- ordered Ga$_{0.25}$Al$_{0.75}$P (space group P$\bar{4}$3m), germanium substituting for gallium, alloy with an ordered atomic arrangement: r2SCAN unpaired electrons (charge +1) 0.0, unpaired electrons (charge 0) 1
- Cl_i defect in amorphous Ga-Zn oxide, cation ratio Ga:Zn = 2:1: HISS (remark: a learned potential made the glass; not checked against measurements; a lower hop is often missed; one hop doesn't show how mobile it is) standard deviation over sites of the lowest single-hop barrier (charge -1, Cl moves to another place) 0.31 eV